First-principles data

At the DFT (LDA) level, the potassium lithium scandium bromide K₂LiScBr₆ (space group P4/mcc) shows a ΔE vs. I4/m order of 30.71 meV atom⁻¹. At the DFT-r2SCAN level, the strontium titanium platinum oxide Sr₂TiPtO₆ (space group P4/mbm) shows a ΔE vs. I4/m order of 14.94 meV atom⁻¹.